Calculated properties

amorphous InZnO_x (In/Zn = 1/3), Zn atom (bonded to 4 O; 2.30 Å from the defect) at interstitial H (charge +1; as a hydroxyl; nearest metals Zn at 2.2 Å, Zn at 2.3 Å, Zn at 2.5 Å, Zn at 2.7 Å and Zn at 2.7 Å) / HSE06 on r²SCAN geometries (remark: such values missed their lab check; a learned potential made the glass; the sign means little, as η is near 1) / nuclear quadrupole coupling constant C_Q of ⁶⁷Zn: -17.7 MHz
amorphous GaZnO_x (Ga/Zn = 1/2), Zn atom (bonded to 5 O; to 4 O without the defect; 3.94 Å from the defect) at an O vacancy (charge +2; the missing O was bonded to 2 Ga and 2 Zn; nearest metals Zn at 2.1 Å, Ga at 2.5 Å, Ga at 2.6 Å, Ga at 2.6 Å and Zn at 2.7 Å) / HSE06 on r²SCAN geometries (remark: such values missed their lab check; a learned potential made the glass) / nuclear quadrupole coupling constant C_Q of ⁶⁷Zn: 26.8 MHz
amorphous GaZnO_x (Ga/Zn = 1/1), Zn atom (bonded to 4 O at 1.94 to 2.05 Å), non-defective cell, melt-quench realization 7 / LAK on r²SCAN geometries (remark: such values missed their lab check; a learned potential made the glass) / nuclear quadrupole coupling constant C_Q of ⁶⁷Zn: 23.2 MHz
amorphous InZnO_x (In/Zn = 1/2), Zn atom (bonded to 4 O at 1.90 to 2.11 Å), non-defective cell, melt-quench realization 7 / LAK on r²SCAN geometries (remark: such values missed their lab check; a learned potential made the glass) / nuclear quadrupole coupling constant C_Q of ⁶⁷Zn: 27.5 MHz
amorphous InZnO_x (In/Zn = 2/1), Zn atom (bonded to 4 O; to 5 O without the defect; 2.35 Å from the defect) at an O vacancy (charge +2; the missing O was bonded to 4 In and 1 Zn; nearest metals In at 2.3 Å, In at 2.3 Å, Zn at 2.4 Å, In at 2.4 Å and In at 2.5 Å) / r²SCAN (remark: such values missed their lab check; a learned potential made the glass) / nuclear quadrupole coupling constant C_Q of ⁶⁷Zn: 32.2 MHz / EFG tensor asymmetry: 0.40
amorphous InZnO_x (In/Zn = 5/1), Zn atom (bonded to 4 O at 1.89 to 2.02 Å), non-defective cell, melt-quench realization 5 / r²SCAN with semicore states (remark: such values missed their lab check; a learned potential made the glass) / nuclear quadrupole coupling constant C_Q of ⁶⁷Zn: -23.4 MHz
amorphous indium gallium zinc oxide with an atomic ratio of In:Ga:Zn = 1:3:6, Zn atom (bonded to 4 O; 2.97 Å from the defect) at interstitial H (charge +1; as a hydroxyl; nearest metals Zn at 2.4 Å, Zn at 2.4 Å, Zn at 2.5 Å, Ga at 2.6 Å and Zn at 2.6 Å) / LAK on r²SCAN geometries (remark: such values missed their lab check; a learned potential made the glass) / nuclear quadrupole coupling constant C_Q of ⁶⁷Zn: -14.6 MHz
amorphous InZnO_x (In/Zn = 1/5), Zn atom (bonded to 4 O; 3.43 Å from the defect) at an O vacancy holding two H (charge +2; as one H on metal and a hydroxyl; the missing O was bonded to 4 Zn; nearest metals Zn at 1.7 Å, Zn at 2.0 Å, Zn at 2.2 Å, Zn at 2.6 Å and In at 3.1 Å) / HSE06 on r²SCAN geometries (remark: such values missed their lab check; a learned potential made the glass; includes a lasting rearrangement of the glass) / nuclear quadrupole coupling constant C_Q of ⁶⁷Zn: 18.9 MHz
amorphous GaZnO_x (Ga/Zn = 1/5), Zn atom (bonded to 4 O; 2.71 Å from the defect) at an O vacancy (charge +2; the missing O was bonded to 5 Zn; nearest metals Zn at 2.3 Å, Zn at 2.3 Å, Zn at 2.4 Å, Zn at 2.6 Å and Zn at 2.7 Å) / r²SCAN (remark: such values missed their lab check; a learned potential made the glass; includes a lasting rearrangement of the glass) / nuclear quadrupole coupling constant C_Q of ⁶⁷Zn: 30.8 MHz / EFG tensor asymmetry: 0.16
amorphous indium gallium zinc oxide with an atomic ratio of In:Ga:Zn = 1:1:2, Zn atom (bonded to 4 O; 4.00 Å from the defect) at an O vacancy holding two H (charge 0; as two H on metals; the missing O was bonded to 1 Ga and 2 Zn; nearest metals Ga at 1.9 Å, Zn at 1.9 Å, Zn at 2.1 Å, Zn at 3.1 Å and Ga at 3.3 Å) / HSE06 on r²SCAN geometries (remark: such values missed their lab check; a learned potential made the glass) / nuclear quadrupole coupling constant C_Q of ⁶⁷Zn: 37.9 MHz
amorphous indium gallium zinc oxide with an atomic ratio of In:Ga:Zn = 5:1:6, Zn atom (bonded to 4 O; 3.24 Å from the defect) at an O vacancy (charge +2; the missing O was bonded to 2 In and 1 Ga; nearest metals Ga at 1.8 Å, In at 2.4 Å, In at 2.6 Å, Zn at 3.2 Å and In at 3.5 Å) / HSE06 on r²SCAN geometries (remark: such values missed their lab check; a learned potential made the glass) / nuclear quadrupole coupling constant C_Q of ⁶⁷Zn: 30.3 MHz
amorphous GaZnO_x (Ga/Zn = 2/1), Zn atom (bonded to 4 O; 3.15 Å from the defect) at an O vacancy (charge +2; the missing O was bonded to 2 Ga and 1 Zn; nearest metals Zn at 1.7 Å, Ga at 2.2 Å, Ga at 2.6 Å, Ga at 3.1 Å and Zn at 3.1 Å) / r²SCAN (remark: such values missed their lab check; a learned potential made the glass; includes a lasting rearrangement of the glass) / nuclear quadrupole coupling constant C_Q of ⁶⁷Zn: -22.8 MHz / EFG tensor asymmetry: 0.85
amorphous indium gallium zinc oxide with an atomic ratio of In:Ga:Zn = 1:1:4, Zn atom (bonded to 4 O; 3.80 Å from the defect) at an O vacancy (charge +2; the missing O was bonded to 1 In, 1 Ga and 2 Zn; nearest metals Zn at 2.6 Å, In at 2.6 Å, Ga at 2.7 Å, Zn at 2.8 Å and Ga at 3.2 Å) / HSE06 on r²SCAN geometries (remark: such values missed their lab check; a learned potential made the glass) / nuclear quadrupole coupling constant C_Q of ⁶⁷Zn: 30.2 MHz
amorphous indium gallium zinc oxide with an atomic ratio of In:Ga:Zn = 3:1:1, Zn atom (bonded to 4 O; 2.24 Å from the defect) at an O vacancy holding one H (charge -1; as H on metal; the missing O was bonded to 2 In and 2 Zn; nearest metals Zn at 1.7 Å, In at 1.9 Å, Zn at 2.2 Å, In at 2.4 Å and Zn at 3.3 Å) / LAK on r²SCAN geometries (remark: such values missed their lab check; a learned potential made the glass; it may ionize in a larger cell; metals trap two of the electrons, and in HSE06 such forms are almost never as stable as charge +1) / nuclear quadrupole coupling constant C_Q of ⁶⁷Zn: 28.2 MHz
amorphous indium gallium zinc oxide with an atomic ratio of In:Ga:Zn = 1:2:1, Zn atom (bonded to 4 O at 1.91 to 2.10 Å), non-defective cell, melt-quench realization 6 / r²SCAN with semicore states (remark: such values missed their lab check; a learned potential made the glass) / nuclear quadrupole coupling constant C_Q of ⁶⁷Zn: 23.9 MHz
amorphous indium gallium zinc oxide with an atomic ratio of In:Ga:Zn = 1:4:1, Zn atom (bonded to 4 O; 3.64 Å from the defect) at an O vacancy (charge 0; the missing O was bonded to 2 Ga and 1 Zn; nearest metals Ga at 1.5 Å, Ga at 1.6 Å, Zn at 2.2 Å, Zn at 3.6 Å and Zn at 3.6 Å) / HSE06 on r²SCAN geometries (remark: such values missed their lab check; a learned potential made the glass) / nuclear quadrupole coupling constant C_Q of ⁶⁷Zn: 42.1 MHz
amorphous indium gallium zinc oxide with an atomic ratio of In:Ga:Zn = 1:3:2, Zn atom (bonded to 4 O; 3.78 Å from the defect) at an O vacancy holding one H (charge -1; as H on metal; the missing O was bonded to 2 In, 1 Ga and 1 Zn; nearest metals Ga at 2.1 Å, In at 2.2 Å, Zn at 2.2 Å, In at 2.4 Å and Zn at 3.2 Å) / HSE06 on r²SCAN geometries (remark: such values missed their lab check; a learned potential made the glass; it may ionize in a larger cell; metals trap two of the electrons, and in HSE06 such forms are almost never as stable as charge +1; the sign means little, as η is near 1) / nuclear quadrupole coupling constant C_Q of ⁶⁷Zn: -22.7 MHz
amorphous indium gallium zinc oxide with an atomic ratio of In:Ga:Zn = 2:1:3, Zn atom (bonded to 4 O; to 5 O without the defect; 2.75 Å from the defect) at interstitial H (charge -1; as H on metal; nearest metals Zn at 1.6 Å, Zn at 1.7 Å, Zn at 2.8 Å, Zn at 2.8 Å and Ga at 3.0 Å) / HSE06 on r²SCAN geometries (remark: such values missed their lab check; a learned potential made the glass; usually not the lowest form at this charge) / nuclear quadrupole coupling constant C_Q of ⁶⁷Zn: -19.9 MHz
amorphous indium gallium zinc oxide with an atomic ratio of In:Ga:Zn = 2:3:1, Zn atom (bonded to 4 O; to 5 O without the defect; 2.63 Å from the defect) at an O vacancy with one H 3.9 Å away (charge -1; as H on metal; the missing O was bonded to 1 In, 2 Ga and 1 Zn; the metals nearest to the vacant site are Zn at 1.5 Å, Ga at 1.8 Å, Ga at 2.1 Å, Zn at 2.6 Å and In at 3.6 Å) / r²SCAN (remark: such values missed their lab check; a learned potential made the glass; metals trap two of the electrons, and in HSE06 such forms are almost never as stable as charge +1) / nuclear quadrupole coupling constant C_Q of ⁶⁷Zn: 34.8 MHz / EFG tensor asymmetry: 0.47
InGaZnO₄ (amorphous, low density, 5.24 g/cm³), Zn atom (bonded to 4 O; 3.10 Å from the defect) at interstitial H (charge -1; as a hydroxyl; nearest metals Zn at 2.5 Å, Zn at 2.6 Å, In at 2.8 Å, Ga at 2.9 Å and Zn at 3.1 Å) / HSE06 on r²SCAN geometries (remark: such values missed their lab check; a learned potential made the glass; the structure isn't a minimum in HSE06; metals trap two of the electrons, and in HSE06 such forms are almost never as stable as charge +1) / nuclear quadrupole coupling constant C_Q of ⁶⁷Zn: 12.6 MHz
amorphous GaZnO_x (Ga/Zn = 5/1), Zn atom (bonded to 4 O; to 5 O without the defect; 3.71 Å from the defect) at an O vacancy holding one H (charge +1; as H on metal; the missing O was bonded to 3 Ga; nearest metals Ga at 1.6 Å, Ga at 2.0 Å, Ga at 3.0 Å, Ga at 3.1 Å and Zn at 3.3 Å) / HSE06 on r²SCAN geometries (remark: such values missed their lab check; a learned potential made the glass; includes a lasting rearrangement of the glass) / nuclear quadrupole coupling constant C_Q of ⁶⁷Zn: -15.0 MHz